Calculated properties

1. orthorhombic (Pca2_1) Hf0.5Zr0.5O2(001) ferroelectric capacitor with Ti-terminated TiN(111) electrodes at zero bias, 8 cation planes thick, ordered alloy, rock-salt TiN strained to fit the film, abrupt single-domain model, polarization counted from cubic fluorite, with 1/2 O removed and 1/2 N added for each outermost cation at its top interface, polarized away from the top interface: PBEsol with a finer k-mesh on r2SCAN+rVV10 geometries (remark: not checked against measurements; the film became distorted at an interface; the reference film became distorted at an interface; includes any change in the interface's reconstruction) energy change from the stoichiometric interface (relative to O2 and N2 at 0 K, uncorrected) 1.88 eV per O replaced